an uncharged 180° domain wall in an SnS-type monolayer of Sn2SeTe (Sn and Se above, Sn and Te below) (walls begun at an upper-metal row, 10 cells per period with two walls) was studied in r2SCAN+rVV10 (remark: not checked against measurements; the wall may be at a saddle, and functionals differ widely), where its wall line energy γDW (negative values indicate a preference for stripes) equals 43.84 meV/Å, its wall width (steepest-slope definition, between rows) equals 9.1 Å and its max. polar off-centering between DWs divided by the monodomain value equals 0.98.
Within LDA, an uncharged 180° domain wall in an NbOI2-type monolayer of NbOClBr (Cl and Br on alternate bridges, with the metals paired across Cl) (started between two pairs of chains, two walls per 4 cells) (remark: not checked against measurements; the wall may be at a saddle, and functionals differ widely) is found to have a wall line energy γDW (negative values indicate a preference for stripes) of 0.02 meV/Å, a wall width (steepest-slope definition, between rows) of 4.1 Å and a max. polar off-centering between DWs divided by the monodomain value of 0.99.